| Crystal | System | Theory | Remark | E_ads − E_ads(clean surface), positive if weaker [eV] |
|---|---|---|---|---|
| Cp adsorbed on Mo(110) precovered with 11.4 O per nm² | slab cell with a surface area of 1.75 nm² | r2SCAN+rVV10//rev-vdW-DF2 | the same calculation in rev-vdW-DF2 missed its lab check on clean surfaces; the layer has a lower arrangement that the search missed; the clean surface's cell may differ in width | 0.89 |
| H_ad on acac/Ru(10-15) with an acac areal density of 1.8 nm⁻² | 1.69 nm² cell, acac: acetylacetonate | rev-vdW-DF2 | this method missed its lab check on clean surfaces; the clean surface's cell may differ in width | 0.03 |
| O2 adsorbed on Ir(111) precovered with 1.9 (MeCp) per nm² | 1.61 nm² cell | optB88-vdW//rev-vdW-DF2 | the same calculation in rev-vdW-DF2 missed its lab check on clean surfaces; the clean surface's cell may differ in width | -0.19 |
| adsorbed H atom on B-precovered Rh(111), B precoverage 23.5 × 10¹⁴ cm⁻² | slab cell with a surface area of 1.57 nm² | RPBE//rev-vdW-DF2 | the same calculation in rev-vdW-DF2 missed its lab check on clean surfaces; the layer has a lower arrangement that the search missed; the search may have missed a lower arrangement of the layer; the clean surface's cell may differ in width | -0.34 |